DFT results

[r2SCAN ΔSCF on r2SCAN+rVV10 geometries] pristine (0001) facet of β-phase Si3N4, surface N atom (bonded to 2 Si, and to C of the adsorbate; 0.3 Å below the adsorbate-free surface's top heavy atom) beside intact adsorbed hexafluorobutadiene, θ = 0.67 nm⁻² (remark: its lab check passed, but had no case like this; the surface is metastable, as it has a lower form; at best metastable, as a reacted form is lower): N 1s BE (vs. E_vac of the adsorbate-free surface, one-point calibration to experiment) = 404.44 eV, N 1s binding energy shift relative to the substrate peak = 1.81 eV, N 1s initial-state shift vs. the substrate line = 1.51 eV, final-state contribution to the N 1s core-level shift relative to the substrate peak = 0.30 eV
[PBEsol ΔSCF on r2SCAN+rVV10 geometries] α-cristobalite SiO2(101) at a surface fluorine coverage of 4.9 nm⁻², N atom (bonded to 2 C and Hf; one of 3 alike) of intact adsorbed Hf(NEtMe)4, θ = 0.61 nm⁻² (remark: its lab check passed, but had no case like this): N 1s BE (vs. E_vac of the adsorbate-free surface, one-point calibration to experiment) = 403.51 eV
[r2SCAN ΔSCF on r2SCAN+rVV10 geometries] bare AlN(10-10), N atom (in C9H24HfN3; bonded to 2 C and Hf) of reacted Hf(NEtMe)4 (split into C9H24HfN3 (on Al and N) and C3H8N (on Al)), coverage 0.59 per nm² (remark: its lab check passed, but had no case like this; other products may be lower): N 1s BE (vs. E_vac of the adsorbate-free surface, one-point calibration to experiment) = 402.89 eV, N 1s binding energy shift relative to the substrate peak = 1.78 eV, N 1s initial-state shift vs. the substrate line = 1.41 eV, final-state contribution to the N 1s core-level shift relative to the substrate peak = 0.37 eV
[HSE06 ΔSCF on r2SCAN+rVV10 geometries] fluorinated (-111) facet of m-HfO2 (θ_F = 18.3 nm⁻²), N atom (bonded to 2 C and Sn, and to Hf of the surface; one of 2 alike) of intact adsorbed Sn(NMe2)4, θ = 0.76 nm⁻² (remark: its lab check passed, but had no case like this; the surface is metastable, as it has a lower form; a bond of the surface opens): N 1s BE (vs. E_vac of the adsorbate-free surface, one-point calibration to experiment) = 406.23 eV
[PBEsol ΔSCF on r2SCAN+rVV10 geometries] unpassivated Si(111) surface in the 2×2 adatom–rest-atom structure, N atom (bonded to 2 C, and to Si of the surface) of intact adsorbed pyridine, θ = 0.65 nm⁻² (remark: the real surface's full reconstruction is left out): N 1s BE (vs. E_vac of the adsorbate-free surface, one-point calibration to experiment) = 403.61 eV